[DFT-PBE] LiGa in Fd-3m, -3% biaxial strain in the (001) plane (remark: doubtful): electronic density of states near the Fermi level (within about 0.2 eV) = 0.175 states/eV per atom